monoclinic TlCu3Se2 (C2/m) / HSE / calculated bandgap energy: 0.75 eV
Pb2Al2O5 (Ima2) / r²SCAN / volume per atom: 12.7 Å³ per atom